DFT results

InGa3P2As2 [P3m1, trigonal], P = 4 GPa / GGA-PBEsol / calculated energy gap: 0.72 eV